Magnesium impurity atoms dissolved in gold dialuminide (AuAl₂) (space group Fm3̄m, no. 225) (rich limits set by the pure elements or spontaneous vacancies, ignoring other compounds) was studied in r2SCAN (remark: this method missed its lab check), where its equilibrium E_a for Al-vacancy-assisted diffusion from the ground-state site, Au-rich equals 2.24 eV and its equilibrium E_a for Al-vacancy-assisted diffusion from the ground-state site, Al-rich equals 2.96 eV.
Copper impurity atoms dissolved in rhodium aluminide (RhAl) (space group Pm3̄m, no. 221) (rich limits set by the pure elements or spontaneous vacancies, ignoring other compounds) was studied in r2SCAN (remark: this method missed its lab check), where its equilibrium E_a for Al-vacancy-assisted diffusion from the ground-state site, Rh-rich equals 2.52 eV and its equilibrium E_a for Al-vacancy-assisted diffusion from the ground-state site, Al-rich equals 5.23 eV.
Platinum impurity atoms dissolved in Ni₂Al₃ (space group P3̄m1, no. 164) (rich limits set by the pure elements or spontaneous vacancies, ignoring other compounds) was studied in RPBE on r2SCAN geometries (remark: the same calculation in r2SCAN missed its lab check; this route is in doubt), where its equilibrium E_a for Al-vacancy-assisted diffusion from the ground-state site, Ni-rich equals 2.88 eV and its equilibrium E_a for Al-vacancy-assisted diffusion from the ground-state site, Al-rich equals 6.35 eV.
Within r2SCAN, bismuth impurity atoms dissolved in nickel monoaluminide (NiAl) (space group Pm3̄m, no. 221) (rich limits set by the pure elements or spontaneous vacancies, ignoring other compounds) (remark: this method missed its lab check; this route is in doubt) is found to have an equilibrium E_a for Al-vacancy-assisted diffusion from the ground-state site, Ni-rich of 2.54 eV and an equilibrium E_a for Al-vacancy-assisted diffusion from the ground-state site, Al-rich of 3.60 eV.
Bismuth impurity atoms dissolved in ruthenium monoaluminide (RuAl) (space group Pm3̄m, no. 221) (rich limits set by the pure elements or spontaneous vacancies, ignoring other compounds) was studied in r2SCAN (remark: this method missed its lab check; this route is in doubt), where its equilibrium E_a for Al-vacancy-assisted diffusion from the ground-state site, Ru-rich equals 5.38 eV and its equilibrium E_a for Al-vacancy-assisted diffusion from the ground-state site, Al-rich equals 8.57 eV.
Within optB86b-vdW on r2SCAN geometries, iron impurity atoms dissolved in niobium trialuminide (NbAl₃) (space group I4/mmm, no. 139) (rich limits set by the pure elements or spontaneous vacancies, ignoring other compounds) (remark: the same calculation in r2SCAN missed its lab check) is found to have an equilibrium E_a for Al-vacancy-assisted diffusion from the ground-state site, Nb-rich of 2.71 eV and an equilibrium E_a for Al-vacancy-assisted diffusion from the ground-state site, Al-rich of 4.84 eV.
Scandium impurity atoms dissolved in copper dialuminide (CuAl₂) (space group I4/mcm, no. 140) (rich limits set by the pure elements or spontaneous vacancies, ignoring other compounds) was studied in PBEsol on r2SCAN geometries (remark: the same calculation in r2SCAN missed its lab check; this route is in doubt), where its equilibrium E_a for Al-vacancy-assisted diffusion from the ground-state site, Cu-rich equals 1.75 eV and its equilibrium E_a for Al-vacancy-assisted diffusion from the ground-state site, Al-rich equals 2.01 eV.